1. VNi2Si3 (R3m, No. 160), As_Si defect (site 2 of 3), 1 of 12 replaced: DFT-r2SCAN density of states within about 0.4 eV of the Fermi level 0.499 states/eV per atom